First-principles data

Compound & Case & Theory & Remark & Initial-state part of the Zr 3d5/2 shift (relative to Zr bonded to 4 N in gaseous Zr(NMe2)4) [eV] \\
\hline
hydroxyl-covered hexagonal La2O3(0001) bearing 10.0 OH groups per square nanometer & Zr atom (in C4H12N2Zr; bonded to 2 N, and to 3 O of the surface) of the adsorbed product of the step O-H* + O-Zr(NMe2)3* → (O)2Zr(NMe2)2* + HNMe2 (earlier: Zr(NMe2)4 binds at O-H and loses NMe2 as HNMe2), 0.83 nm⁻² coverage & r²SCAN ΔSCF on r²SCAN+rVV10 geometries & not checked against measurements; one of several forms of this termination; the surface is metastable, as it has a lower form; the product may have lower forms; less sure for a transition metal in a compound & -0.87 \\